Simulation summary

Compound; System; Functional; Remark; Change in s-orbital occupation in the atomic sphere relative to the same atom in the defect-free structure
amorphous InGaZnO4 cooled from the melt at 270 K/ps; "Zn atom (with a share of the trapped electrons; neighbours O at 1.92, 1.93 and 2.03 Å; nearest metal In at 2.65 Å; 4.23 Å from the defect) at interstitial H (charge -1; as a hydroxyl; nearest metals Ga at 2.5 Å, Zn at 2.6 Å, Zn at 2.7 Å, In at 2.7 Å and Zn at 2.8 Å)"; DFT-r2SCAN; "a learned potential made the glass; it may ionize in a larger cell; metals trap two of the electrons, and in HSE06 such forms are almost never as stable as charge +1; includes a lasting rearrangement of the glass"; 0.06